DFT results

Crystal & Symmetry & System & Method & Result \\
\hline
ordered Cd$_{0.6}$Zn$_{0.4}$Se$_{0.4}$Te$_{0.6}$ & Imm2, No. 44 & -2% biaxial strain in the (010) plane & Stillinger-Weber (force field) & lowest ω$_{opt}$(Γ) (< 0 if imaginary) 40.10 1/cm \\
Ti$_2$WAu & Ama2, No. 40 & - & DFT (PBEsol) & volume per atom 15.8 A^3/atom \\